Computed values

Within DFT (PBEsol), the (11-20) face of AuAg intermetallic (R-3m, no. 166) (t_film = 5.8 Å) (remark: doubtful: it includes the strain energy of another functional's geometry) is found to have a surface energy of 1.21 J/m².
Within PET-OMat-S (machine-learned potential), the (001) surface of MnGe (P213) (4.7 Å film) (remark: doubtful) is found to have a surface energy of 1.12 J/m².
the (100) cubic germanium monotelluride surface (t_film = 18.0 Å) was studied in DFT (r2SCAN) (remark: doubtful: it includes the strain energy of another functional's geometry), where its surface energy equals 0.10 J/m².
Within DFT (r2SCAN), the (010) face of TaW intermetallic (P2/m, no. 10) (t_film = 6.8 Å) is found to have a surface energy of 3.11 J/m².
The (110) face of TaTiRu2 intermetallic (P4/mmm, no. 123) (t_film = 6.6 Å) was studied in DFT (PBE), where its surface energy equals 2.30 J/m².
The (001) face of vanadium dioxide(R) (t_film = 4.1 Å) was studied in DFT (LDA), where its surface energy equals 1.91 J/m².
The (101) face of cesium manganese phosphide CsMn2P2 (I4/mmm, no. 139) (t_film = 10.9 Å) was studied in DFT (PBEsol), where its surface energy equals 0.98 J/m².
Within DFT (r2SCAN), the (110) face of W4Mo3 intermetallic (I4/mmm, no. 139) (t_film = 6.7 Å) is found to have a surface energy of 3.43 J/m².